Simulation summary

VFeMg30O32 (space group P4/mmm) was studied in r2SCAN+U, where its bulk modulus B equals 168 GPa.

HfTe4 (space group P4/mcc) (temperature: 800) was studied in Boltzmann equation in the hybrid HSE06 (remark: without scattering by electrons; metallic, and in good metals electrons carry most of the heat; the lattice part leaves out scattering by electrons, so may be too high), where its orientationally averaged κ_ph at T = 800 K from the BTE with HSE06 force constants equals 1.32 W m-1 K-1, its min. principal κ_L (800 K, BTE, HSE06) equals 1.08 W m-1 K-1 and its lattice thermal conductivity anisotropy ratio κ_max/κ_min at 800 K (BTE, HSE06) equals 1.67.

Al2GaP3 (space group Cc) was studied in hybrid DFT (HSE06), where its κ_lat (a axis, 300 K, HSE06 BTE) equals 41.16 W m-1 K-1, its HSE06 phonon thermal conductivity in the b direction at 300 K from Boltzmann transport theory equals 36.24 W m-1 K-1, its phonon thermal conductivity along c at 300 K from Boltzmann transport calculations with the HSE06 hybrid functional equals 41.48 W m-1 K-1, its phonon mean-free-path at a normalised accumulated thermal conductivity of 0.5 at 300 K (Peierls–Boltzmann equation, HSE06) equals 440.7 nm, its isotropic average of κ_l at 300 K in the absence of isotopic disorder (HSE06 Boltzmann transport calculation) equals 40.77 W m-1 K-1 and its 4ph share of the total scattering rate of heat-carrying phonons at 300 K (HSE06 phonon BTE) equals 4.8 %.

Within r2SCAN+rVV10, Y3Sr2Te6 (space group C2/m) is found to have a ρ_calc of 5.36 g/cm^3, an energy relative to the most stable decomposition products of 43 meV/atom, an atomization energy per atom of 4.67 eV atom⁻¹ and a density of states at the Fermi level of 0.29 per eV per atom.